{"formula": "a free-standing (111) film of 6 cation layers cut from polar orthorhombic (Pca21) HfO2", "case": "polar axis c, with 1 × (OH⁻ added on the positive face and H⁺ added on the negative face), doped with 2 Y for Hf and 1 O vacancy per 45 Å² cell, dopants in the outermost cation layer at the polarization's positive face", "xc": "LDA on r2SCAN+rVV10 geometries", "remark": "the same calculation in r2SCAN+rVV10 missed its lab check; includes a lasting rearrangement of the host", "segregation energy from the film's middle (negative if favorable) [eV per Y]": -1.203}
{"formula": "free-standing (001) slab of polar orthorhombic (Pca21) ZrO2 with 6 cation layers", "case": "polar c axis, 1×2 cell, 2 OH⁻ on the P+ face and 2 H⁺ on the P− face, 2 Y_Zr + 1 V_O per 53 Å² cell, Y in the outermost cation layer of the P+ face", "xc": "LDA on r2SCAN+rVV10 geometries", "remark": "the same calculation in r2SCAN+rVV10 missed its lab check; includes a lasting rearrangement of the host; the doped film is only metastable with the dopants in the middle; includes a rearrangement of a face with the dopants in the middle", "segregation energy from the film's middle (negative if favorable) [eV per Y]": -0.088}